{"compound": "double perovskite Cs2BiCuCl6", "space_group": "Fm-3m", "method": "HSEsol", "calculated direct gap E_g^dir [eV]": 3.25, "calculated fundamental gap including spin–orbit effects [eV]": 1.64, "density [g/cm^3]": 4.44, "ΔE vs. competing phases [meV atom⁻¹]": 13}